We ran r²SCAN on La₄CuO₇ in C2/m, #12 and found that its net magnetic moment μ is 0.00 μB/atom.
We ran PBE on Dy2SiTe in R-3m (remark: 4f moments left out) and found that its net magnetic moment μ is 0.00 μB/atom.
When BaZnS2 in Cmc21 is calculated with HSEsol, the net magnetic moment μ is 0.00 μB/atom.
We ran r²SCAN on LiRh₂Tl in Fm-3m, #225 and found that its net magnetic moment μ is 0.00 μB/atom.
We ran r²SCAN on MgNiRh₂B in P4/mbm, #127 and found that its net magnetic moment μ is 0.16 μB/atom.
When CeNiGa₂ in Cmmm, #65 is calculated with r²SCAN, the net magnetic moment μ is 0.00 μB/atom.
We ran PBE+U on LiCo(SO₄)₂ in C2/m, #12 and found that its net magnetic moment μ is 0.00 μB/atom.
We ran r²SCAN on CaNiO₂ in R-3m, #166 and found that its net magnetic moment μ is 0.00 μB/atom.
When KTiF₄ in Cmcm, #63 is calculated with r2SCAN+U, the net magnetic moment μ is 0.00 μB/atom.
We ran r2SCAN+rVV10 on KTaS₅ in P2₁, #4 and found that its net magnetic moment μ is 0.00 μB/atom.
When LaPtAl₂ in Cmcm, #63 is calculated with r²SCAN, the net magnetic moment μ is 0.00 μB/atom.
We ran r²SCAN on strontium perchlorate in P-1, #2 and found that its net magnetic moment μ is 0.00 μB/atom.